First-principles data

Mn2FeCo5B4 in Cm, neutral Mn-on-Co antisite (site 4 of 5), 36-atom cell, from the pure elements by r²SCAN (remark: doubtful) -> formation energy 0.4 eV
rhombohedral Ni4Ga3Ge in R3, neutral germanium monovacancy (VGe), 32-atom cell, from the pure elements by r2SCAN-L (remark: doubtful: it includes the strain energy of another functional's geometry) -> formation energy 1.4 eV
Si7C in I-42m, neutral C interstitial, 32-atom cell, Si-rich by SOGGA -> formation energy 1.9 eV
rhombohedral La2PbI2 in R-3m, neutral lead monovacancy (VPb), 35-atom cell, from the pure elements by rVV10 -> formation energy 2.6 eV
tetragonal In9GaSn2 in P4/mmm, neutral gallium self-interstitial (Ga_{i}), 24-atom cell, from the pure elements by HSE (remark: doubtful: it includes the strain energy of another functional's geometry) -> formation energy 0.6 eV
cubic Ba2ScSnO6 in Fm-3m, neutral barium monovacancy (VBa), 30-atom cell, from the pure elements by PET-MAD-S 1.6 (machine-learned potential) -> formation energy 10.5 eV
tetragonal IrZnGa4 in I4/mcm, neutral gallium on the iridium site (GaIr), 24-atom cell, from the pure elements by r2SCAN+SOC -> formation energy 1.8 eV
tetragonal Sr8AsP5 in I-4, neutral phosphorus monovacancy (VP) (site 2 of 2), 28-atom cell, from the pure elements by GGA-PBEsol -> formation energy 0.2 eV
tetragonal Mo6CoPt in P4/mmm, neutral molybdenum monovacancy (VMo) (next to 8 Mo and 4 Pt), 32-atom cell, from the pure elements by r²SCAN -> formation energy 2.0 eV
cubic KVCl6 in F-43m, neutral potassium monovacancy (v_{K}), 32-atom cell, from the pure elements by r2SCAN-L (remark: doubtful: it includes the strain energy of another functional's geometry) -> formation energy 5.1 eV
tetragonal MgYPd5P2 in P4/mmm, neutral magnesium monovacancy (VMg), 36-atom cell, from the pure elements by TM (remark: doubtful: it includes the strain energy of another functional's geometry) -> formation energy 3.2 eV
Hf2FePdCu2Al2 in Pmm2, neutral Hf vacancy, 32-atom cell, from the pure elements by GGA-PBEsol -> formation energy 1.7 eV
tetragonal SrCaTe4 in P4/nbm, neutral calcium monovacancy (VCa), 24-atom cell, from the pure elements by HSE (remark: doubtful: it includes the strain energy of another functional's geometry) -> formation energy 4.5 eV
monoclinic Rb4HCl2Br in P2/m, neutral rubidium monovacancy (VRb) (next to 2 Br, 3 Cl and 1 H), 32-atom cell, from the pure elements by r2SCAN+D3(BJ)-ATM -> formation energy 3.8 eV
HfTiN in P3m1, neutral Ti-on-Hf antisite, 27-atom cell, from the pure elements by r²SCAN -> formation energy -0.1 eV
monoclinic MgLa2Y in C2/m, neutral yttrium monovacancy (VY), 32-atom cell, from the pure elements by HSE (remark: doubtful: it includes the strain energy of another functional's geometry) -> formation energy 1.6 eV